Computed values

1. PdSe (P63/mmc): PBEsol lowest optical phonon at the zone centre (negative if imaginary) 86.59 cm⁻¹